the reaction Ta(CH3)2* → Ta(CH2)(CH3)* + H* on Al-terminated Al3Ta(110) by rev-vdW-DF2 (remark: the barrier may be too low, as DFT didn't follow the whole path) -> C–H distance in the transition state, breaking bond 1.54 Å, ν‡ (magnitude of the imaginary frequency, fixed slab) 1040 cm^-1, Bader charge on the adsorbate in the transition state (net) -0.84 e, zero-point energy contribution to the forward activation barrier -0.12 eV
CH3C(CH2)N* → CH3C(CH)N* + H* on Al/Ni-terminated NiAl(110) by rev-vdW-DF2 -> C–H distance in the transition state, breaking bond 1.75 Å, ν‡ (magnitude of the imaginary frequency, fixed slab) 750 cm^-1, Bader charge on the adsorbate in the transition state (net) -1.86 e, zero-point energy contribution to the forward activation barrier -0.15 eV
the reaction cyclo[CCH2CH2CH(O)CHCH2CH2CH]* → cyclo[CCH(O)CH2CH2CCHCH2CH2]* + H* on Rh(111) by rev-vdW-DF2 -> C–H distance in the transition state, breaking bond 1.55 Å, ν‡ (magnitude of the imaginary frequency, fixed slab) 729 cm^-1, Bader charge on the adsorbate in the transition state (net) -0.66 e, zero-point energy contribution to the forward activation barrier -0.11 eV
the reaction Ru(EtCp)2* → Ru(cyclo[C(CHCH3)CHCHCHCH])(EtCp)* + H* on Ru(0001) precovered with 5.0 H per nm², 1.59 nm² cell by rev-vdW-DF2 (remark: the search may have missed a lower arrangement of the layer) -> C–H distance in the transition state, breaking bond 1.45 Å, ν‡ (magnitude of the imaginary frequency, fixed slab) 857 cm^-1, Bader charge on the adsorbate in the transition state (net) -0.04 e, zero-point energy contribution to the forward activation barrier -0.15 eV
dissociation of adsorbed CH2N into adsorbed HCN and H on Ir(111) by rev-vdW-DF2 (remark: the saddle is mainly another motion than the bond's breaking) -> C–H distance in the transition state, breaking bond 1.20 Å, ν‡ (magnitude of the imaginary frequency, fixed slab) 48 cm^-1, Bader charge on the adsorbate in the transition state (net) -0.45 e, zero-point energy contribution to the forward activation barrier -0.11 eV
CH3CH(CH2)CH3* → CH3C(CH2)CH3* + H* on Al/Co-terminated CoAl(110) by rev-vdW-DF2 -> C–H distance in the transition state, breaking bond 1.47 Å, ν‡ (magnitude of the imaginary frequency, fixed slab) 714 cm^-1, Bader charge on the adsorbate in the transition state (net) -0.60 e, zero-point energy contribution to the forward activation barrier -0.11 eV
dissociation of adsorbed CH3C(O)O into adsorbed CH2C(O)O and H on Mo(110) by rev-vdW-DF2 -> C–H distance in the transition state, breaking bond 1.49 Å, ν‡ (magnitude of the imaginary frequency, fixed slab) 1014 cm^-1, Bader charge on the adsorbate in the transition state (net) -1.41 e, zero-point energy contribution to the forward activation barrier -0.16 eV
decomposition C2H2* → CHC* + H* over Al-terminated γ-TiAl(110) by rev-vdW-DF2 -> C–H distance in the transition state, breaking bond 1.61 Å, ν‡ (magnitude of the imaginary frequency, fixed slab) 808 cm^-1, Bader charge on the adsorbate in the transition state (net) -2.81 e, zero-point energy contribution to the forward activation barrier -0.14 eV
the reaction CHNH* → CNH* + H* on Co(0001) by rev-vdW-DF2 -> C–H distance in the transition state, breaking bond 1.51 Å, ν‡ (magnitude of the imaginary frequency, fixed slab) 700 cm^-1, Bader charge on the adsorbate in the transition state (net) -0.58 e, zero-point energy contribution to the forward activation barrier -0.16 eV
dissociation of adsorbed HN(CH3)2 into adsorbed CH3NHCH2 and H on Ni(111) by rev-vdW-DF2 -> C–H distance in the transition state, breaking bond 1.50 Å, ν‡ (magnitude of the imaginary frequency, fixed slab) 990 cm^-1, Bader charge on the adsorbate in the transition state (net) -0.01 e, zero-point energy contribution to the forward activation barrier -0.18 eV
reaction tmeda* → CH3N(CH3)CH2CHN(CH3)CH3* + H* on Ni-terminated δ-Ni2Si(100) (axes b < a < c), tmeda: tetramethylethylenediamine by rev-vdW-DF2 -> C–H distance in the transition state, breaking bond 1.54 Å, ν‡ (magnitude of the imaginary frequency, fixed slab) 838 cm^-1, Bader charge on the adsorbate in the transition state (net) 0.13 e, zero-point energy contribution to the forward activation barrier -0.21 eV
the reaction CH3N(CH2)CH2O* + O* → CH3N(CH2)CHO* + OH* on Cu(111) by rev-vdW-DF2 -> C–H distance in the transition state, breaking bond 1.27 Å, H···O distance in the TS geometry (bond making) 1.35 Å, ν‡ (magnitude of the imaginary frequency, fixed slab) 1022 cm^-1, Bader charge on the adsorbate in the transition state (net) -1.03 e, zero-point energy contribution to the forward activation barrier -0.14 eV
the reaction CH3NH2* → CH2NH2* + H* on N-terminated ε-TaN(10-11) by rev-vdW-DF2 -> C–H distance in the transition state, breaking bond 1.48 Å, ν‡ (magnitude of the imaginary frequency, fixed slab) 1099 cm^-1, Bader charge on the adsorbate in the transition state (net) -0.24 e, zero-point energy contribution to the forward activation barrier -0.16 eV
decomposition of adsorbed CH3C to adsorbed CH2C and adsorbed H on the silicon-terminated (10-11) face of hexagonal MoSi2 by rev-vdW-DF2 -> C–H distance in the transition state, breaking bond 1.54 Å, ν‡ (magnitude of the imaginary frequency, fixed slab) 592 cm^-1, Bader charge on the adsorbate in the transition state (net) -1.66 e, zero-point energy contribution to the forward activation barrier -0.14 eV
CH3CH(CH3)NCCH2(ads) → CH3C(CH3)NCCH2(ads) + H(ads) on Si-terminated CoSi2(111) by rev-vdW-DF2 -> C–H distance in the transition state, breaking bond 1.64 Å, ν‡ (magnitude of the imaginary frequency, fixed slab) 618 cm^-1, Bader charge on the adsorbate in the transition state (net) -1.71 e, zero-point energy contribution to the forward activation barrier -0.18 eV
CH3CH(CH2)CH3* → CH3CH(CH2)CH2* + H* on Al/Ir-terminated IrAl(110) by rev-vdW-DF2 -> C–H distance in the transition state, breaking bond 1.51 Å, ν‡ (magnitude of the imaginary frequency, fixed slab) 757 cm^-1, Bader charge on the adsorbate in the transition state (net) -0.23 e, zero-point energy contribution to the forward activation barrier -0.09 eV
cyclo[CH2CH2CH2CH2CH2CH2CH2CH]* → cyclo[CH2CH2CH2CH2CH2CH2CHCH]* + H* on Al-terminated θ-CuAl2(001) by rev-vdW-DF2 -> C–H distance in the transition state, breaking bond 1.92 Å, ν‡ (magnitude of the imaginary frequency, fixed slab) 340 cm^-1, Bader charge on the adsorbate in the transition state (net) -0.91 e, zero-point energy contribution to the forward activation barrier -0.18 eV
reaction TiCpCl3* → Ti(cyclo[CCHCHCHCH])Cl3* + H* on Si-terminated C49-TiSi2(021) (axes a < c < b) by rev-vdW-DF2 (remark: further bonds break past the saddle) -> C–H distance in the transition state, breaking bond 1.34 Å, ν‡ (magnitude of the imaginary frequency, fixed slab) 192 cm^-1, Bader charge on the adsorbate in the transition state (net) -1.23 e, zero-point energy contribution to the forward activation barrier -0.14 eV
CH2CHCH2* → CH2CHCH* + H* on Ni/Si-terminated NiSi(111) by rev-vdW-DF2 (remark: the barrier may be too low, as DFT didn't follow the whole path) -> C–H distance in the transition state, breaking bond 1.76 Å, ν‡ (magnitude of the imaginary frequency, fixed slab) 440 cm^-1, Bader charge on the adsorbate in the transition state (net) -2.03 e, zero-point energy contribution to the forward activation barrier -0.21 eV